At the scalar-relativistic r²SCAN level, an isolated neutral Zn–Te atom pair (lowest state found, φ defined by V(r) = (Z_1Z_2e²/4πε_0r)φ(r)) (remark: not checked against measurements) shows an interatomic screening function at 0.3 Å separation of 0.127, an interatomic screening function at 0.35 Å separation of 0.0994, an interatomic screening function at 0.4 Å separation of 0.0800, an interatomic screening function at 0.45 Å separation of 0.0639, an interatomic screening function at 0.5 Å separation of 0.0505 and an interatomic screening function at 0.6 Å separation of 0.0332.